Compound & Space group & Functional & Position of the strongest Raman peak above 50 cm⁻¹ [cm⁻¹] & Absolute Raman efficiency of the dominant line at wavenumbers greater than 50 cm⁻¹ [10⁻⁹ per cm and steradian] & Total Raman dS/dΩ (non-LO modes with ω > 50 cm⁻¹) [10⁻⁹ per cm and steradian] & Area of the dominant Raman line normalised to that of the whole spectrum [%] & Highest Γ-point phonon frequency without LO–TO splitting [cm⁻¹] & experimental value \\
\hline
wurtzite BeO & P63mc & DFT-r2SCAN & 695 & 5.6 & 13.4 & 42 & 897 & highest zone-centre phonon 1097 cm⁻¹ (bromellite, Raman) \\